Computed values

We ran PET-OMat-S (machine-learned potential) on K2BaSrI6 in C2/m and found that its polycrystalline shear modulus in the Voigt-Reuss-Hill approximation is 4.34 GPa, its Hill-averaged Young's modulus is 11.50 GPa, its max. Γ phonon freq. (computed cell) is 122.0 cm⁻¹, its energy of mixing ΔE<sub>mix</sub> (reference states: KSrI<sub>3</sub> and KBaI<sub>3</sub>, both in space group Cmcm) is 0.090 meV/atom, its polycrystalline Poisson's ratio ν (Hill average) is 0.325 and its longitudinal sound speed in the polycrystalline material is 2.134 km/s.
When NiCo<sub>3</sub>Ta<sub>2</sub> in No. 166 is calculated with SevenNet-l3i5 (machine-learned potential), the polycrystalline shear modulus in the Voigt-Reuss-Hill approximation is 79.77 GPa, the Hill-averaged Young's modulus is 216.4 GPa, the max. Γ phonon freq. (computed cell) is 366.7 cm⁻¹, the polycrystalline Poisson's ratio ν (Hill average) is 0.356, the longitudinal sound speed in the polycrystalline material is 5.240 km/s and the transverse elastic wave velocity in the polycrystal is 2.475 km/s.
When SnAlAu<sub>2</sub>Sr in No. 44 is calculated with PET-OMat-S (machine-learned potential), the polycrystalline shear modulus in the Voigt-Reuss-Hill approximation is 19.90 GPa, the Hill-averaged Young's modulus is 53.63 GPa, the polycrystalline Poisson's ratio ν (Hill average) is 0.348, the longitudinal sound speed in the polycrystalline material is 3.123 km/s, the transverse elastic wave velocity in the polycrystal is 1.509 km/s and the Θ<sub>D</sub> (elastic) is 175.4 K.
When TiCo4Au in F-43m is calculated with MACE-MPA-0 (machine-learned potential), the polycrystalline shear modulus in the Voigt-Reuss-Hill approximation is 76.44 GPa, the Hill-averaged Young's modulus is 203.7 GPa, the elastic stiffness constant C<sub>11</sub> is 288.1 GPa, the elastic stiffness constant C<sub>12</sub> is 160.1 GPa, the elastic stiffness constant C<sub>44</sub> is 86.08 GPa and the polycrystalline Poisson's ratio ν (Hill average) is 0.333.
We ran Stillinger-Weber (force field) on ZnHgCdSe<sub>3</sub> in No. 8 and found that its polycrystalline shear modulus in the Voigt-Reuss-Hill approximation is 25.30 GPa, its Hill-averaged Young's modulus is 66.04 GPa, its polycrystalline Poisson's ratio ν (Hill average) is 0.305, its longitudinal sound speed in the polycrystalline material is 3.716 km/s, its transverse elastic wave velocity in the polycrystal is 1.969 km/s and its Θ<sub>D</sub> (elastic) is 220.9 K.
We ran SevenNet-0+D3(BJ) (machine-learned potential) on Cd4MgS3Te2 in R3m and found that its polycrystalline shear modulus in the Voigt-Reuss-Hill approximation is 11.10 GPa, its Hill-averaged Young's modulus is 30.91 GPa, its elastic stiffness constant C<sub>11</sub> is 64.57 GPa, its elastic stiffness constant C<sub>12</sub> is 38.36 GPa, its elastic stiffness constant C<sub>13</sub> is 36.97 GPa and its elastic stiffness constant C<sub>33</sub> is 77.76 GPa.
We ran PET-OMAD-S (machine-learned potential) on Zr2PtPdSi2 in Pmn21 and found that its polycrystalline shear modulus in the Voigt-Reuss-Hill approximation is 90.89 GPa, its Hill-averaged Young's modulus is 230.9 GPa, its polycrystalline Poisson's ratio ν (Hill average) is 0.270, its longitudinal sound speed in the polycrystalline material is 5.567 km/s, its transverse elastic wave velocity in the polycrystal is 3.123 km/s and its Θ<sub>D</sub> (elastic) is 410.3 K.
We ran GGA-PBEsol on Hf<sub>2</sub>CaSrO<sub>6</sub> in No. 26 and found that its polycrystalline shear modulus in the Voigt-Reuss-Hill approximation is 94.03 GPa, its Hill-averaged Young's modulus is 236.7 GPa, its polycrystalline Poisson's ratio ν (Hill average) is 0.259, its longitudinal sound speed in the polycrystalline material is 6.245 km/s and its transverse elastic wave velocity in the polycrystal is 3.564 km/s.
We ran MACE-MPA-0 (machine-learned potential) on Al<sub>2</sub>RuTi<sub>3</sub> in No. 123 and found that its polycrystalline shear modulus in the Voigt-Reuss-Hill approximation is 48.97 GPa, its Hill-averaged Young's modulus is 129.0 GPa, its elastic stiffness constant C<sub>11</sub> is 212.0 GPa, its elastic stiffness constant C<sub>12</sub> is 63.92 GPa, its elastic stiffness constant C<sub>13</sub> is 102.7 GPa and its elastic stiffness constant C<sub>33</sub> is 120.4 GPa.
We ran GGA-PBEsol on HgMg<sub>3</sub>O<sub>4</sub> in No. 47 and found that its polycrystalline shear modulus in the Voigt-Reuss-Hill approximation is 62.30 GPa, its Hill-averaged Young's modulus is 163.9 GPa, its polycrystalline Poisson's ratio ν (Hill average) is 0.316, its longitudinal sound speed in the polycrystalline material is 5.987 km/s, its transverse elastic wave velocity in the polycrystal is 3.109 km/s and its Θ<sub>D</sub> (elastic) is 467.7 K.
When IrCaRbH<sub>6</sub> in No. 216 is calculated with GGA-PBEsol, the polycrystalline shear modulus in the Voigt-Reuss-Hill approximation is 9.81 GPa, the Hill-averaged Young's modulus is 27.10 GPa, the elastic stiffness constant C<sub>11</sub> is 66.56 GPa, the elastic stiffness constant C<sub>12</sub> is 23.88 GPa and the elastic stiffness constant C<sub>44</sub> is 5.48 GPa.
We ran GGA-PBEsol on Tl<sub>2</sub>ZnMgF<sub>6</sub> in No. 225 and found that its polycrystalline shear modulus in the Voigt-Reuss-Hill approximation is 34.22 GPa, its Hill-averaged Young's modulus is 89.84 GPa, its max. Γ phonon freq. (computed cell) is 458.7 cm⁻¹, its energy of mixing ΔE<sub>mix</sub> (reference states: MgTlF<sub>3</sub> and ZnTlF<sub>3</sub>, both in space group Pm-3m) is 1.403 meV/atom, its polycrystalline Poisson's ratio ν (Hill average) is 0.313 and its longitudinal sound speed in the polycrystalline material is 4.119 km/s.
When CdGeIn<sub>4</sub>O<sub>8</sub> in No. 160 is calculated with GGA-PBEsol, the polycrystalline shear modulus in the Voigt-Reuss-Hill approximation is 34.55 GPa, the Hill-averaged Young's modulus is 94.87 GPa, the elastic stiffness constant C<sub>11</sub> is 199.5 GPa, the elastic stiffness constant C<sub>12</sub> is 108.7 GPa and the elastic stiffness constant C<sub>13</sub> is 94.97 GPa.
When NiCo<sub>2</sub>Zr<sub>2</sub> in No. 71 is calculated with EAM (force field), the polycrystalline shear modulus in the Voigt-Reuss-Hill approximation is 39.26 GPa, the Hill-averaged Young's modulus is 108.0 GPa, the polycrystalline Poisson's ratio ν (Hill average) is 0.376, the longitudinal sound speed in the polycrystalline material is 4.998 km/s, the transverse elastic wave velocity in the polycrystal is 2.228 km/s and the Θ<sub>D</sub> (elastic) is 303.0 K.
We ran PET-MAD-S 1.6 (machine-learned potential) on Sr<sub>4</sub>SSe<sub>3</sub> in No. 47 and found that its polycrystalline shear modulus in the Voigt-Reuss-Hill approximation is 31.53 GPa, its Hill-averaged Young's modulus is 77.11 GPa, its max. Γ phonon freq. (computed cell) is 214.7 cm⁻¹, its polycrystalline Poisson's ratio ν (Hill average) is 0.223, its longitudinal sound speed in the polycrystalline material is 4.543 km/s and its transverse elastic wave velocity in the polycrystal is 2.713 km/s.
When Al2Ga2TeSSe4 in No. 6 is calculated with PET-MAD-S 1.6+D3(BJ) (machine-learned potential), the polycrystalline shear modulus in the Voigt-Reuss-Hill approximation is 20.61 GPa, the Hill-averaged Young's modulus is 52.80 GPa, the max. Γ phonon freq. (computed cell) is 390.6 cm⁻¹, the energy of mixing ΔE<sub>mix</sub> (reference states: AlGaSSe<sub>2</sub> and AlGaTeSe<sub>2</sub>, both in space group R3m) is 14.77 meV/atom and the polycrystalline Poisson's ratio ν (Hill average) is 0.281.
When Ga<sub>3</sub>InAs<sub>3</sub>Sb in No. 156 is calculated with HSE, the polycrystalline shear modulus in the Voigt-Reuss-Hill approximation is 36.48 GPa, the Hill-averaged Young's modulus is 91.16 GPa, the elastic stiffness constant C<sub>11</sub> is 112.4 GPa, the elastic stiffness constant C<sub>12</sub> is 40.16 GPa, the elastic stiffness constant C<sub>13</sub> is 26.48 GPa and the elastic stiffness constant C<sub>33</sub> is 134.5 GPa.
We ran PET-OMat-S (machine-learned potential) on Ru<sub>3</sub>ZrSi<sub>2</sub> in No. 191 and found that its polycrystalline shear modulus in the Voigt-Reuss-Hill approximation is 90.57 GPa, its Hill-averaged Young's modulus is 236.2 GPa, its elastic stiffness constant C<sub>11</sub> is 294.3 GPa, its elastic stiffness constant C<sub>12</sub> is 127.4 GPa, its elastic stiffness constant C<sub>13</sub> is 158.9 GPa and its elastic stiffness constant C<sub>33</sub> is 341.5 GPa.
When Ba2Mg3Ge in R-3m is calculated with SevenNet-0 (machine-learned potential), the polycrystalline shear modulus in the Voigt-Reuss-Hill approximation is 12.82 GPa, the Hill-averaged Young's modulus is 33.19 GPa, the elastic stiffness constant C<sub>11</sub> is 46.70 GPa, the elastic stiffness constant C<sub>12</sub> is 20.85 GPa, the elastic stiffness constant C<sub>13</sub> is 17.83 GPa and the elastic stiffness constant C<sub>33</sub> is 38.10 GPa.
We ran PET-OMAD-S (machine-learned potential) on Ru<sub>2</sub>Nb in No. 187 and found that its polycrystalline shear modulus in the Voigt-Reuss-Hill approximation is 55.85 GPa, its Hill-averaged Young's modulus is 155.6 GPa, its elastic stiffness constant C<sub>11</sub> is 328.3 GPa, its elastic stiffness constant C<sub>12</sub> is 207.2 GPa, its elastic stiffness constant C<sub>13</sub> is 175.2 GPa and its elastic stiffness constant C<sub>33</sub> is 419.2 GPa.
When MgSrBaB<sub>2</sub>O<sub>6</sub> in No. 8 is calculated with MACE-MPA-0 (machine-learned potential), the polycrystalline shear modulus in the Voigt-Reuss-Hill approximation is 40.56 GPa, the Hill-averaged Young's modulus is 103.9 GPa, the polycrystalline Poisson's ratio ν (Hill average) is 0.280, the longitudinal sound speed in the polycrystalline material is 5.489 km/s, the transverse elastic wave velocity in the polycrystal is 3.033 km/s and the Θ<sub>D</sub> (elastic) is 432.9 K.
We ran EAM (force field) on W<sub>3</sub>Ta in No. 71 and found that its polycrystalline shear modulus in the Voigt-Reuss-Hill approximation is 130.2 GPa, its Hill-averaged Young's modulus is 337.2 GPa, its polycrystalline Poisson's ratio ν (Hill average) is 0.295, its longitudinal sound speed in the polycrystalline material is 4.898 km/s, its transverse elastic wave velocity in the polycrystal is 2.642 km/s and its Θ<sub>D</sub> (elastic) is 346.3 K.
We ran PET-OMat-S (machine-learned potential) on YIn<sub>2</sub>Sc<sub>2</sub>N<sub>5</sub> in No. 12 and found that its polycrystalline shear modulus in the Voigt-Reuss-Hill approximation is 96.06 GPa, its Hill-averaged Young's modulus is 241.4 GPa, its polycrystalline Poisson's ratio ν (Hill average) is 0.257, its longitudinal sound speed in the polycrystalline material is 6.864 km/s, its transverse elastic wave velocity in the polycrystal is 3.928 km/s and its Θ<sub>D</sub> (elastic) is 556.0 K.
When ScLiSSe in No. 156 is calculated with PET-OMat-S (machine-learned potential), the polycrystalline shear modulus in the Voigt-Reuss-Hill approximation is 13.93 GPa, the Hill-averaged Young's modulus is 38.08 GPa, the elastic stiffness constant C<sub>11</sub> is 95.82 GPa, the elastic stiffness constant C<sub>12</sub> is 29.70 GPa, the elastic stiffness constant C<sub>13</sub> is 26.06 GPa and the elastic stiffness constant C<sub>33</sub> is 76.60 GPa.